Computed values

Task: estimate the r2SCAN result for the (10-12) surface of HfV2 intermetallic in P63/mmc, No. 194.
Answer: work function 3.7 eV

Q: What does r2SCAN give for the (11-20) surface of LaCo2Al3 intermetallic in P6/mmm, No. 191?
A: The work function is 3.9 eV.

Q: What does r2SCAN give for the (10-11) surface of Mo3Se4 in R-3?
A: The work function is 5.3 eV.

Task: estimate the r2SCAN+rVV10 result for the (0001) surface of cesium titanium bismuth selenide Cs2Ti3Bi4Se in R-3m, No. 166.
Answer: work function 1.4 eV

Task: estimate the PBEsol result for the (010) surface of niobium gold nitride Nb2AuN in Cmcm, No. 63.
Answer: work function 5.0 eV

Q: What does r2SCAN give for Cu3Au-type CdPt3(111)?
A: The work function is 5.0 eV.

Task: estimate the PBEsol result for the (011) surface of rhenium iron boride ReFeB4 in Pmma, No. 51.
Answer: work function 4.9 eV

Task: estimate the r2SCAN result for the (112) surface of iron monoaluminide (FeAl) in Imma, No. 74.
Answer: work function 4.6 eV

Task: estimate the r2SCAN result for the (151) surface of Co4Ni4PtAl in Cmmm.
Answer: work function 5.0 eV

Task: estimate the r2SCAN result for the (100) surface of Fe3Al4 intermetallic in C2/m, No. 12.
Answer: work function 4.2 eV

Q: What does r2SCAN+rVV10 give for the (110) surface of calcium iridium boride CaIr2B2 in Fddd, No. 70?
A: The work function is 4.7 eV.

Q: What does r2SCAN give for Hf4MgN2S4(11-2) in P2/m, No. 10?
A: The work function is 3.4 eV.

Q: What does r2SCAN+rVV10 give for HO2PdSr2(001) in Immm, No. 71?
A: The work function is 1.7 eV.

Task: estimate the r2SCAN result for the (201) surface of zirconium iron phosphide ZrFe4P2 in P42/mnm, No. 136.
Answer: work function 4.2 eV

Q: What does r2SCAN give for the (001) surface of silver niobium selenide AgNb2Se4 in Cmcm, No. 63?
A: The work function is 3.8 eV.

Task: estimate the r2SCAN result for the (001) surface of Y5Ni2Bi intermetallic in I4/mcm, No. 140 (without spin polarization).
Answer: work function 3.8 eV

Task: estimate the r2SCAN result for the (105) surface of calcium iridium silicide CaIr2Si2 in I4/mmm, No. 139.
Answer: work function 3.5 eV

Task: estimate the r2SCAN result for the (010) surface of Ru2PtGa3 intermetallic in Cmmm, No. 65.
Answer: work function 4.7 eV

Task: estimate the r2SCAN result for CGeMn2(10-12) in P63/mmc, No. 194.
Answer: work function 4.1 eV

Q: What does r2SCAN give for the (011) surface of BaIrIn4 intermetallic in Pmma, No. 51?
A: The work function is 2.6 eV.

Task: estimate the r2SCAN result for the (211) surface of aluminum iridium oxide AlIr2O6 in Pbcn, No. 60.
Answer: work function 5.8 eV

Q: What does r2SCAN give for the (21-30) surface of Co2NbAl intermetallic in P63/mmc, No. 194?
A: The work function is 4.5 eV.

Task: estimate the r2SCAN result for the (211) surface of VMo intermetallic in Pm-3m, No. 221.
Answer: work function 4.0 eV

Q: What does r2SCAN give for H3Mo16Ta2Te24(100) in P-1, No. 2?
A: The work function is 4.9 eV.

Q: What does r2SCAN+rVV10 give for the (110) surface of magnesium manganese nitride Mg2MnN2 in I4/mmm, No. 139?
A: The work function is 4.2 eV.

Q: What does PBEsol give for the (110) surface of CoNb2O3 in P4/mmm?
A: The work function is 3.0 eV.

Q: What does r2SCAN give for the (0001) surface of copper(II) selenide (CuSe) in P-3m1, No. 164?
A: The work function is 5.5 eV.

Q: What does r2SCAN give for the (10-14) surface of radium actinium sulfide RaAcS2 in R-3m, No. 166?
A: The work function is 1.5 eV.

Task: estimate the r2SCAN result for the (212) surface of Nb2OsB2 in P4/mnc.
Answer: work function 4.3 eV

Q: What does r2SCAN give for the (100) surface of lanthanum iridium silicide LaIrSi3 in I4mm, No. 107?
A: The work function is 4.0 eV.

Q: What does r2SCAN+rVV10 give for the (11-20) surface of TlBi2 intermetallic in P6/mmm, No. 191?
A: The work function is 3.9 eV.

Q: What does r2SCAN give for the (201) surface of PdPbSn intermetallic in Cmce, No. 64?
A: The work function is 4.2 eV.